## Mn3IrCu3Te (space group C2/m)
DFT (r2SCAN) results
max. atomic moment: 3.79 Bohr magnetons
magnetization: 0.00 T
magnitude of the spin polarisation of the Fermi-level density of states: 0.00 %
energy change from FM to the most stable non-FM ordering: -88 meV per magnetic atom

## Sr2Y2CP2 (space group P4/nmm)
DFT (r2SCAN) results
remark: the magnetic order is undecided
max. atomic moment: 0.04 Bohr magnetons
magnetization: 0.02 T
magnitude of the spin polarisation of the Fermi-level density of states: 30 %

## Co1 Mn1 (space group Pm$\bar{3}$m, cubic)
DFT (r2SCAN) results
max. atomic moment: 3.02 Bohr magnetons
magnetization: 2.05 T
magnitude of the spin polarisation of the Fermi-level density of states: 85 %
energy change from FM to the most stable non-FM ordering: 47.8 meV per magnetic atom

## Mn3 Si1 Zr2 (space group P6$_{3}$/mmc, hexagonal)
DFT (r2SCAN) results
remark: the magnetic order is undecided
max. atomic moment: 3.25 Bohr magnetons
magnetization: 0.00 T
magnitude of the spin polarisation of the Fermi-level density of states: 0.00 %
energy change from FM to the most stable non-FM ordering: -46 meV per magnetic atom